According to r2SCAN+rVV10 with HSE06 band edges, the CsH(100)/Ge(100) heterojunction has a valence band step from Ge to CsH of -0.79 eV and a conduction band step from Ge to CsH of 1.76 eV. At the r2SCAN+rVV10 with HSE06 band edges level, the BeTe(100)/InGaAs2(001) [zincblende (100)] heterojunction, fit 4 (remark: not checked against measurements) shows a valence band step from InGaAs2 to BeTe of -0.20 eV and a conduction band step from InGaAs2 to BeTe of 1.63 eV. At the r2SCAN+rVV10 with HSE06 band edges level, P-4m2 Si3Ge(112) [diamond structure (110)] on F-43m CuBr(110) (remark: this method missed its lab check) shows a valence band step from CuBr to Si3Ge of 0.63 eV and a conduction band step from CuBr to Si3Ge of -0.73 eV. At the r2SCAN+rVV10 with HSE06 band edges level, P63/mmc WSe2(0001) on P2/c LuTaO4(010) shows a valence band step from LuTaO4 to WSe2 of 3.64 eV and a conduction band step from LuTaO4 to WSe2 of -0.65 eV. At the r2SCAN+rVV10 with dielectric-dependent hybrid r2SCAN band edges level, the CdTe(110)/AgI(110) heterojunction (remark: not checked against measurements) shows a valence band step from AgI to CdTe of 0.57 eV and a conduction band step from AgI to CdTe of -0.79 eV. According to r2SCAN+rVV10 with dielectric-dependent hybrid r2SCAN band edges, the AgInSe2(110)/CuGaTe2(110) heterojunction (remark: not checked against measurements) has a valence band step from CuGaTe2 to AgInSe2 of -0.86 eV and a conduction band step from CuGaTe2 to AgInSe2 of -0.95 eV. At the r2SCAN+rVV10 with HSE06 band edges level, the ZnSnP2(110)/MgSiAs2(110) heterojunction (remark: this method missed its lab check) shows a valence band step from MgSiAs2 to ZnSnP2 of 0.19 eV and a conduction band step from MgSiAs2 to ZnSnP2 of 0.15 eV. According to r2SCAN+rVV10 with HSE06 band edges, the AlAs(110)/Sb2Se3(100) heterojunction has a valence band step from Sb2Se3 to AlAs of 0.30 eV and a conduction band step from Sb2Se3 to AlAs of 0.93 eV. At the r2SCAN+rVV10 with HSE06 band edges level, the As2Se3(010)/Sr2GeSe4(100) heterojunction shows a valence band step from Sr2GeSe4 to As2Se3 of -0.21 eV and a conduction band step from Sr2GeSe4 to As2Se3 of -0.87 eV. At the r2SCAN+rVV10 with HSE06 band edges level, the GaP(110)/ZnSnP2(110) heterojunction (remark: not checked against measurements) shows a valence band step from ZnSnP2 to GaP of -0.17 eV and a conduction band step from ZnSnP2 to GaP of 0.33 eV. At the r2SCAN+rVV10 with HSE06 band edges level, the BP(110)/NaN3(01-12) heterojunction shows a valence band step from NaN3 to BP of 2.17 eV and a conduction band step from NaN3 to BP of -1.11 eV. At the r2SCAN+rVV10 with HSE06 band edges level, I4/mmm CaO2(001) on Pnma SrCaSn(100) shows a valence band step from SrCaSn to CaO2 of -3.30 eV and a conduction band step from SrCaSn to CaO2 of 1.20 eV.